Formula  Symmetry  Case  Method  Remark  Total energy with respect to the Imm2 configuration with 58% unlike-atom pairs [meV atom⁻¹]
orthorhombic ordered Ta0.5Nb0.5N  Imm2  Imm2 order with 75% unlike pairs  LAK  doubtful: it includes the strain energy of another functional's geometry  2.244